DFT results

An O atom (in a molecule with no bond to the surface; bonded to C and Si) of intact adsorbed SiMe3(OEt) on Ru(0001), with a quarter layer of O in hcp hollows (2×2) (coverage 0.99 per nm²) was studied in RPBE ΔSCF on r2SCAN+rVV10 geometries (remark: not checked against measurements), where its core-level O 1s binding-energy shift (relative to O bonded to C and Si in gaseous SiMe3(OEt), after adding the adsorbate-free surface's work function) equals -0.49 eV.

solid Hf(C5H15N2Si)3Cl (C5H15N2Si has SMILES CN(C)[N-][Si](C)(C)C) (molecular crystal, space group P21/c, Z = 4 in the primitive cell, hypothetical structure based on the Zr analogue) was studied in rev-vdW-DF2, where its crystal density equals 1.434 g cm⁻³ and its length of the crystallographic unique axis equals 10.127 Å.

Within DFT-PBEsol, a single Ge atom adsorbed on Rh(110) is found to have an exchange-reaction energy with a surface atom of 0.600 eV.

a single Na adatom on clean tetragonal W2N(001) (β-Mo2N structure) was studied in transition-state theory on r2SCAN+rVV10 with rev-vdW-DF2's prefactor (remark: this method missed its lab check on barriers; the slab's magnetism may be an artefact; the surface is metastable, as it has a lower form), where its per-path rate constant for hopping in the lowest-barrier direction at 25 °C equals 1.5e+09 s⁻¹, its per-path rate constant for hopping in the lowest-barrier direction at 100 °C equals 6.6e+09 s⁻¹, its per-path rate constant for hopping in the lowest-barrier direction at 250 °C equals 3.5e+10 s⁻¹ and its per-path rate constant for hopping in the lowest-barrier direction at 400 °C equals 8.9e+10 s⁻¹.